DFT results

unsupported 5-cation-layer HfO₂ (1̄11) slab cleaved from the monoclinic P21/c phase, with 4 H2O taken up on each face per 44 Å² cell / r2SCAN+rVV10 (remark: not checked against measurements; some molecules are loosely bound and turn easily; sensitive to the arrangement of H; the k-mesh can miss a band edge) / bulk-based electron affinity of the surface with the higher vacuum level 0.92 eV / electron affinity (EA) based on the bulk conduction band edge, on the side where the vacuum level is lower 0.86 eV
an O vacancy holding one H in amorphous In-Ga oxide (In:Ga = 1:1), mean over 3 sites with 2 In + 1 Ga around the site, Fermi level at the conduction band minimum, against ½O2 and ½H2 / HSE06 (remark: a learned potential made the glass; not checked against measurements; some of its traps are shallow in r2SCAN, and may ionise in a larger cell) / formation energy of the defect in the -1 charge state 4.78 eV
Si(001)/SiO₂/Al₂O₃ stack on the silicon substrate, interface 1, the upper (001) face of Si against SiO2 / r2SCAN (remark: one small model of the interface; the same calculation in HSE06 missed its lab check) / valence-band offset between Si and amorphous SiO₂, positive when the Si VBM is higher 3.21 eV / E_CBM(a-SiO₂) − E_CBM(Si) 2.40 eV
β-Si3N4(0001) with 6.0 NH2 and 6.0 NH per nm², reaction N-SiH2(NEt2)* + NH3 → N-SiH2(NH2)* + HNEt2 (co-reactant's ligand exchange; following N-H* + SiH2(NEt2)2 → N-SiH2(NEt2)* + HNEt2; the grafted Si is bonded to one NH of the surface), 1.50 nm² cell / r2SCAN+rVV10 (remark: not checked against measurements) / adsorption energy before reaction (negative if bound) -0.31 eV / ΔE_rxn from the separated reactants to the separated products 0.13 eV / reaction energy to the adsorbed product state, referenced to the separated reactants, before desorption -0.21 eV / desorption energy of the gas-phase product 0.35 eV
polar orthorhombic (Pca21) HfO2 with Yb on 18.8% of the cation sites and compensating vacancies on 4.69% of the O sites, stress-free, one quasi-random Hf26Yb6O61 cell / HSE06 (remark: not checked against measurements; the polar phase is strongly distorted; a more distorted form of the stress-free polar phase is lower) / lattice constant a 5.216 Å / b-axis lattice parameter 5.088 Å / c-axis lattice parameter 5.136 Å
bond scission of adsorbed AlI₃ that gives AlI₂* and I* on molybdenum (111) / optB88-vdW//rev-vdW-DF2 (remark: the same calculation in rev-vdW-DF2 missed its lab check; it probably has a faster way to split) / energy barrier for the surface reaction from the adsorbed initial state 0.04 eV / Ea,app (from the gas-phase reactant) -4.52 eV
a-Al₂O₃ (7.2 OH/nm²), MoO2Cl2 adsorbed on a full inhibitor layer of CF3C2H4SH (bound by CF3C2H4SH + OH* → C3H4SF3* + H2O; 2.7 per nm²), less one molecule per cell,, 1.11 nm² cell / optB88-vdW//r2SCAN+rVV10 (remark: not checked against measurements; one patch of a glass that a learned potential made; the slab has a lower form) / E_ads of the molecule (negative = bound) -1.40 eV
PH₂⁻ formation from gaseous PH₂(SiH₃) by electron-induced dipolar dissociation with loss of SiH₃⁺ / r2SCAN-D4//ωB97X-D3(BJ) (remark: not checked against measurements) / thermodynamic threshold energy at 0 K 10.03 eV